Calculated properties

We ran HSE06 on perovskite KMgF3 (Pm-3m) and found that its calculated minimum direct band gap is 9.76 eV, its density ρ is 3.11 g/cm³ and its formation energy with respect to competing phases is -18 meV atom⁻¹. Experiment gives KMgF3 (Pm-3m) a density of 3.188 g/cm³ (cubic perovskite, 293 K, X-ray density). We ran r2SCAN+U+rVV10 on Co2VO4 (I41/amd) and found that its calculated minimum direct band gap is 0.84 eV. When Sr4SeS3 (Pm-3m) is calculated with HSE06, the calculated minimum direct band gap is 3.35 eV, the density ρ is 3.85 g/cm³ and the formation energy with respect to competing phases is 11 meV atom⁻¹. We ran r2SCAN+U on Sr2Mn2O5 (Cmcm) and found that its calculated minimum direct band gap is 1.90 eV. When stannite-type copper magnesium tin sulfide is calculated with HSE06, the calculated minimum direct band gap is 1.51 eV. In the lab, Cu2MgSnS4 (I-42m) shows a band gap of 1.6 eV. When lithium tetrathioantimonate (Li3SbS4) (P-43m) is calculated with HSE06, the calculated minimum direct band gap is 2.54 eV, the density ρ is 2.60 g/cm³ and the formation energy with respect to competing phases is 25 meV atom⁻¹. When CdInAlTe4 (Pc) is calculated with HSE06, the calculated minimum direct band gap is 2.15 eV. We ran HSE06 on YAcS3 (Pnma) and found that its calculated minimum direct band gap is 1.91 eV. We ran HSE06 on AlSiCN (P3m1) and found that its calculated minimum direct band gap is 3.49 eV. When Tl2TiGe3O9 (P6_3/m) is calculated with r2SCANh, the calculated minimum direct band gap is 3.92 eV, the calculated SOC-corrected band gap is 3.84 eV, the density ρ is 6.23 g/cm³ and the formation energy with respect to competing phases is 2 meV atom⁻¹. We ran r2SCAN on EuSiF6 (P-31c) and found that its calculated minimum direct band gap is 1.58 eV. When NaLu2TaO4F4 (I-4) is calculated with HSE06, the calculated minimum direct band gap is 7.11 eV. We ran HSE06 on LaPaN3 (C2/m) and found that its calculated minimum direct band gap is 0.91 eV. When LiBaSb (P63/mmc) is calculated with HSE06, the calculated minimum direct band gap is 1.45 eV. We ran r2SCAN on calcium metaborate (CaB2O4) (C2) and found that its calculated minimum direct band gap is 7.18 eV. We ran HSE06 on TiGeTeSe2 (Pnma) and found that its calculated minimum direct band gap is 0.39 eV. We ran HSE06 on Tl2HgTe2 (P2_1/c) and found that its calculated minimum direct band gap is 0.98 eV. We ran r2SCAN on FeNbI4F2 (C2/m) and found that its calculated minimum direct band gap is 0.79 eV. We ran HSE06 on Sr2LaInS4 (Cmmm) and found that its calculated minimum direct band gap is 2.29 eV. When CsLiWO4 (F-43m) is calculated with HSE06, the calculated minimum direct band gap is 5.96 eV. We ran HSE06 on Cs2AgAlF6 (R-3m) and found that its calculated minimum direct band gap is 5.51 eV. When Tl3NbTe4 (I-43m) is calculated with r2SCAN, the calculated minimum direct band gap is 1.70 eV. We ran HSE06 on Th2ZrO6 (Fmm2) and found that its calculated minimum direct band gap is 5.22 eV and its density ρ is 8.95 g/cm³. When Li2MgCl4 (I-42m) is calculated with HSE06, the calculated minimum direct band gap is 7.01 eV.